With r2SCAN, we obtain for tetragonal U₂Ni₃PtSi₄ (P4̄m2, tetragonal) an electrons per atom (filled shells, Pt 5d) of 8.8, a band centre from the Fermi level (filled shells, Pt 5d) of -4.63 eV, an electrons per atom (filled shells, Si 3p) of 2.8 and a band centre from the Fermi level (filled shells, Si 3p) of -3.77 eV.

Calculations on tetragonal Mg₄InSn₄ (I4/m, tetragonal) with r2SCAN yield an electrons per atom (filled shells, In 5s) of 1.6, a band centre from the Fermi level (filled shells, In 5s) of -5.33 eV, an electrons per atom (filled shells, In 5p) of 2.7, a band centre from the Fermi level (filled shells, In 5p) of -3.00 eV, an electrons per atom (filled shells, Sn 5s) of 1.8 and a band centre from the Fermi level (filled shells, Sn 5s) of -6.82 eV.

Calculations on TbInO3 (P63cm) with r2SCAN yield an electrons per atom (filled shells, Tb 5d) of 1.2, a band centre from the valence band top (filled shells, Tb 5d) of -2.06 eV, an electrons per atom (filled shells, In 5s) of 0.6, a band centre from the valence band top (filled shells, In 5s) of -4.64 eV, an electrons per atom (filled shells, In 5p) of 0.7 and a band centre from the valence band top (filled shells, In 5p) of -2.80 eV.

With r2SCAN, we obtain for rhombohedral Ag₂ZrTeO₆ (R3̄, rhombohedral) an electrons per atom (filled shells, Te 5p) of 1.2, a band centre from the valence band top (filled shells, Te 5p) of -6.37 eV, an electrons per atom (filled shells, O 2p) of 5.0 and a band centre from the valence band top (filled shells, O 2p) of -3.22 eV.

With r2SCAN, we obtain for tetragonal La₂Ni₄CuSn₃ (P4̄m2, tetragonal) an electrons per atom (filled shells, Cu 3d) of 9.7, a band centre from the Fermi level (filled shells, Cu 3d) of -2.67 eV, an electrons per atom (filled shells, Sn 5s) of 1.4, a band centre from the Fermi level (filled shells, Sn 5s) of -7.75 eV, an electrons per atom (filled shells, Sn 5p) of 3.0 and a band centre from the Fermi level (filled shells, Sn 5p) of -2.77 eV.

Calculations on tetragonal Sr₂Pd₄Ge₃Sb (P4̄m2, tetragonal) with r2SCAN yield an electrons per atom (filled shells, Pd 4d) of 9.3, a band centre from the Fermi level (filled shells, Pd 4d) of -3.47 eV, an electrons per atom (filled shells, Ge 4s) of 1.6, a band centre from the Fermi level (filled shells, Ge 4s) of -8.62 eV, an electrons per atom (filled shells, Ge 4p) of 3.0 and a band centre from the Fermi level (filled shells, Ge 4p) of -3.04 eV.

Calculations on monoclinic C₈H₁₈N₄O₆ (P2₁/c, monoclinic) with r2SCAN+rVV10 yield an electrons per atom (filled shells, C 2p) of 2.4, a band centre from the valence band top (filled shells, C 2p) of -5.24 eV, an electrons per atom (filled shells, H 1s) of 0.6, a band centre from the valence band top (filled shells, H 1s) of -5.46 eV, an electrons per atom (filled shells, O 2p) of 4.7 and a band centre from the valence band top (filled shells, O 2p) of -3.55 eV.

Calculations on monoclinic YMn₈Fe₄ (Cm, monoclinic) with r2SCAN yield an electrons per atom (filled shells, Y 4d) of 2.4, a band centre from the Fermi level (filled shells, Y 4d) of -2.42 eV, an electrons per atom (filled shells, Mn 3d) of 5.6, a band centre from the Fermi level (filled shells, Mn 3d) of -3.04 eV, an electrons per atom (filled shells, Fe 3d) of 6.9 and a band centre from the Fermi level (filled shells, Fe 3d) of -2.30 eV.

With r2SCAN, we obtain for cubic TiCo₄In (F4̄3m, cubic) an electrons per atom (filled shells, Ti 3d) of 2.9, a band centre from the Fermi level (filled shells, Ti 3d) of -2.16 eV, an electrons per atom (filled shells, Co 3d) of 7.7, a band centre from the Fermi level (filled shells, Co 3d) of -2.88 eV, an electrons per atom (filled shells, In 5s) of 1.2 and a band centre from the Fermi level (filled shells, In 5s) of -7.14 eV.

With r2SCAN+U+rVV10, we obtain for Rb2WBr4Cl2 (C2/m) an electrons per atom (filled shells, Rb 4p) of 6.0, a band centre from the valence band top (filled shells, Rb 4p) of -9.84 eV, an electrons per atom (filled shells, W 5d) of 4.3, an electrons per atom (filled shells, Br 4p) of 5.5, a band centre from the valence band top (filled shells, Br 4p) of -2.02 eV and an electrons per atom (filled shells, Cl 3p) of 5.5.

With r2SCAN, we obtain for monoclinic Mg₃Zr₂TiN₆ (C2/m, monoclinic) an electrons per atom (filled shells, Zr 4d) of 2.1, a band centre from the valence band top (filled shells, Zr 4d) of -3.31 eV, an electrons per atom (filled shells, Ti 3d) of 2.2, a band centre from the valence band top (filled shells, Ti 3d) of -3.02 eV, an electrons per atom (filled shells, N 2p) of 4.5 and a band centre from the valence band top (filled shells, N 2p) of -2.54 eV.

Calculations on rhombohedral Na₃Ag₃HgCl₈ (R3̄m, rhombohedral) with r2SCAN yield an electrons per atom (filled shells, Ag 4d) of 9.9, a band centre from the valence band top (filled shells, Ag 4d) of -1.42 eV, an electrons per atom (filled shells, Hg 5d) of 10, a band centre from the valence band top (filled shells, Hg 5d) of -5.75 eV, an electrons per atom (filled shells, Cl 3p) of 5.7 and a band centre from the valence band top (filled shells, Cl 3p) of -2.43 eV.

Calculations on monoclinic CaBe(PO₄)F (P2₁/c, monoclinic) with r2SCAN yield an electrons per atom (filled shells, P 3p) of 1.1, a band centre from the valence band top (filled shells, P 3p) of -4.93 eV, an electrons per atom (filled shells, O 2p) of 5.1, a band centre from the valence band top (filled shells, O 2p) of -2.53 eV, an electrons per atom (filled shells, F 2p) of 5.7 and a band centre from the valence band top (filled shells, F 2p) of -3.27 eV.

Calculations on monoclinic Ca₂RuOsO₆ (P2₁/m, monoclinic) with r2SCAN yield an electrons per atom (filled shells, Ru 4d) of 6.2, a band centre from the Fermi level (filled shells, Ru 4d) of -3.30 eV, an electrons per atom (filled shells, Os 5d) of 5.5, a band centre from the Fermi level (filled shells, Os 5d) of -4.77 eV, an electrons per atom (filled shells, O 2p) of 5.0 and a band centre from the Fermi level (filled shells, O 2p) of -4.84 eV.

Calculations on TlGaP4O12 (C2/m) with r2SCAN yield an electrons per atom (filled shells, Tl 6s) of 1.9, a band centre from the valence band top (filled shells, Tl 6s) of -1.39 eV, an electrons per atom (filled shells, Tl 6p) of 0.4, a band centre from the valence band top (filled shells, Tl 6p) of -3.09 eV, an electrons per atom (filled shells, Ga 4s) of 0.5 and a band centre from the valence band top (filled shells, Ga 4s) of -8.13 eV.

With r2SCAN, we obtain for orthorhombic Ti₅Co (Cmcm, orthorhombic) an electrons per atom (filled shells, Ti 3d) of 3.0, a band centre from the Fermi level (filled shells, Ti 3d) of -1.26 eV, an electrons per atom (filled shells, Co 3d) of 7.9 and a band centre from the Fermi level (filled shells, Co 3d) of -2.07 eV.